crystal, case, method, remark, result
amorphous Ta2O5, "one H2 molecule, at one cell's bottleneck, in a ring of 8 Ta and 8 O atoms, centred 1.5 Å from the nearest atom of the undisturbed glass, closest contact H to O 1.86 Å, at the transition state", r2SCAN+rVV10, "a learned potential made the glass; bonds of the glass change; a lower path may be missing; the top is approximate, as no saddle converged", highest harmonic frequency of the guest (host atoms fixed) 3960 cm-1; 2nd largest harmonic wavenumber of the guest species with the host immobilized 1310 cm-1; 3rd largest harmonic wavenumber of the guest species with the host immobilized 970 cm-1; 4th highest harmonic frequency of the guest (host atoms fixed) 580 cm-1; 5th highest harmonic frequency of the guest (host atoms fixed) 490 cm-1
a shorted capacitor of tetragonal (P4mm) PbTiO3 (001) between RuO2-ended SrRuO3(001) electrodes, "17 cation planes thick, ending in PbO, cubic perovskite SrRuO3 strained to fit the film, abrupt single-domain model, with Ba in place of all the outermost cations at its top interface", RPBE on r2SCAN+rVV10 geometries, "not checked against measurements; carriers spilled into the film in r2SCAN+rVV10, so barriers and fields reflect a pinned band edge, not the interface; sensitive to spin; a band edge is near the Fermi level in r2SCAN+rVV10, so carriers may spill into the film; such voltages were far off in lab checks, mostly with the wrong sign", "built-in voltage Vbi (top minus bottom electron barrier, D = 0) -0.05 V"
Si-Ge bond oxidation in SiGe (modeled as a Si(OH)3-GeH3 cluster) by peracetic acid (PAA) in aqueous solution, "stepwise oxidative pathway, 1 M etchant, 3 added explicit waters", ωB97M-V/SMD//B3LYP-D4, this method missed its lab check, "Gibbs energy change ΔG for forming the prereaction complex from the separated reactants at 25 °C 18.6 kJ/mol; Gibbs free energy of the first transition state (Si-O bond formation and H transfer) relative to the separated reactants at 25 °C 81.2 kJ/mol; Gibbs energy change from the separated reactants to the first intermediate (adduct) at 25 °C 65.1 kJ/mol; relative free energy at 25 °C of the adduct formed as the second intermediate, with the sum of the isolated reactants set to zero 44.8 kJ/mol; Gibbs energy of the third transition state relative to the separated reactants (Ge-O forms, Si-Ge breaks, O-O breaks and H transfer, 25 °C) 74.0 kJ/mol; G_rel of the product complex (25 °C, reference: infinitely separated reactants) -465.9 kJ/mol"
Ti(NH)Cl4* dissociation to Ti(NH)Cl3* + Cl* on the TiN(100) surface exposing both N and Ti, -, RPBE//rev-vdW-DF2, this method puts whole depositions too far uphill, "energy change of the surface reaction, each species adsorbed on its own -0.71 eV"
"a single Cu adatom on Si(100)-(2×1), with one H on each dimer atom", -, r2SCAN+rVV10, "this method missed its lab check on metal adatoms; the adatom is metastable, as it's lower once it enters or rearranges the surface; may depend on the cell and k-mesh", "adatom adsorption energy, E_ads = E(slab+atom) − E(slab) − E(atom) -1.797 eV"
isolated neutral Li–Kr atom pair, "most stable electronic state found, E = 0 for the dissociated atoms", scalar-relativistic LDA, not checked against measurements, pair interaction energy at an interatomic distance of 2.4 Å 0.102 eV; pair interaction energy at an interatomic distance of 2.6 Å 0.033 eV; pair interaction energy at an interatomic distance of 2.8 Å -0.001 eV; pair interaction energy at an interatomic distance of 3 Å -0.020 eV; pair interaction energy at an interatomic distance of 3.25 Å -0.034 eV
a-InGaZnO4 (cooling rate 3 K/ps), "O atom (neighbours Ga at 1.79 Å (which has 3 O), In at 2.14 Å (5 O), In at 2.25 Å (6 O); 1.99 Å from the defect) at an O vacancy (charge +2; the missing O was bonded to 1 In and 2 Ga; nearest metals Ga at 2.2 Å, In at 2.5 Å, Ga at 2.7 Å, Ga at 3.2 Å and In at 3.7 Å)", LAK ΔSCF on r2SCAN geometries, "not checked against measurements; a learned potential made the glass; includes a lasting rearrangement of the glass; without the cell's charged background, about 0.2 eV higher per unit of positive charge", O 1s core-level binding energy shift relative to the O average in the defect-free film 0.45 eV
gas-phase ligand-exchange reaction GeH4 + SiH3N(CH3)2 → GeH3N(CH3)2 + SiH4, -, r2SCAN-D4//ωB97X-D3(BJ), not checked against measurements, enthalpy of the singlet transition state relative to the separated reactants at 298 K 127.8 kJ/mol
Ga-Zn-O in the amorphous phase (Ga:Zn at. ratio 2:1), "O atom (bonded to 1 Ga and 2 Zn; 3.01 Å from the defect) at an O vacancy (charge 0; the missing O was bonded to 3 Ga; nearest metals Ga at 1.4 Å, Ga at 1.6 Å, Ga at 2.3 Å, Zn at 3.2 Å and Ga at 3.3 Å)", HSE06 on r2SCAN geometries, such values missed their lab check; a learned potential made the glass, ¹⁷O QCC (C_Q) -4.70 MHz
"Al(NMe2)3 adsorbed on bare CoSi2(111), ending in a Si-Co-Si trilayer", "not dissociated, surface concentration 0.91E14 cm-2", r2SCAN+rVV10, -, net QTAIM charge of the adsorbate -0.14 e; ΔWF on adsorption -1.44 eV
regular Si-Si bond with added H near the interface of Si4O5N2 on Si(001), "1.0 Å deep in Si, measured from interface 1", HSE06, one site in one model; the defect moves or rebonds away from this site; not checked against measurements, "hydrogen binding energy relative to its interstitial position 5.5 Å into the silicon (Fermi energy at the conduction-band minimum of Si, positive if favourable) 0.42 eV"
"substrate-free Hf0.5Zr0.5O2 film 5 cation layers thick, cut parallel to the (-111) plane of the monoclinic P21/c crystal", "Hf and Zr on alternating planes, each surface covered with 3 H2O per 44 Å² cell", one-shot HSE06 on r2SCAN+rVV10 orbitals and geometries, this method missed its lab check; sensitive to the arrangement of H; the k-mesh can miss a band edge, E_vac − E_VBM(bulk) averaged over both surfaces 6.88 eV